Computed values

Calculations on HgZr3 (Pm-3n) with PBEsol yield a bulk modulus of 117 GPa.

Calculations on Ti2ZrMg3N6 (C2/m) with PET-OMAD-S (machine-learned potential) yield a bulk modulus of 195 GPa.

With SevenNet-l3i5+D3(BJ) (machine-learned potential), we obtain for Al5PAsSb3 (Imm2) a bulk modulus of 66 GPa.

Calculations on ordered InP0.4As0.6 (Cm) with GFN1-xTB (tight binding) yield a bulk modulus of 58 GPa.

With PBEsol, we obtain for Tl2CuAgSe4 (I-42m) a bulk modulus of 53 GPa.

Calculations on Li2NbAsO6 (R-3) with PBEsol yield a bulk modulus of 163 GPa.

Calculations on VNiInBr6 (P312) with PBEsol (remark: not the ground state) yield a bulk modulus of 17 GPa.

Calculations on Pt3CoFe2 (P2/m) with EAM (force field) yield a bulk modulus of 220 GPa.

Calculations on LaZn2Si2 (P4/mmm) with PBEsol yield a bulk modulus of 90 GPa.

With PBEsol, we obtain for NbAg3SeTe3 (R3m) a bulk modulus of 25 GPa.

With SevenNet-0 (machine-learned potential), we obtain for YScGe2 (Amm2) a bulk modulus of 83 GPa.

With PET-OMat-S (machine-learned potential), we obtain for Mo3TaTi2 (P4mm) a bulk modulus of 173 GPa.

Calculations on PdFeScZr (I4/mmm) with PBEsol yield a bulk modulus of 144 GPa.

With PET-OMat-S (machine-learned potential), we obtain for Ti2ZrLuP2 (I4mm) a bulk modulus of 125 GPa.

Calculations on Y6Sb3AsSe2 (C2) with PBEsol yield a bulk modulus of 73 GPa.

With PET-OMAD-S (machine-learned potential), we obtain for AlCuIrNb (F-43m) a bulk modulus of 192 GPa.

With PET-OMat-S (machine-learned potential), we obtain for ordered Cd0.5Zn0.5GeBi2 (I-4) a bulk modulus of 35 GPa.

With PBEsol, we obtain for ordered In0.6Ga0.4As0.4Sb0.6 (R3m) a bulk modulus of 51 GPa.

With PBEsol, we obtain for LaYCN2O2 (P3m1) a bulk modulus of 116 GPa.

Calculations on Nb2W (I4/mmm) with PBEsol yield a bulk modulus of 222 GPa.

With LDA, we obtain for NiSrBr6 (R-3m) (remark: doubtful: it relaxed to a cell whose proportions differ from the given one's by over 8%) a bulk modulus of 29 GPa.

With HSE06, we obtain for Hf4CO (P2/m) a bulk modulus of 173 GPa.

Calculations on Al2InSb3 (Pmn21) with r2SCAN yield a bulk modulus of 52 GPa.

Calculations on LiSi2Sb3 (Imm2) with HISS yield a bulk modulus of 46 GPa.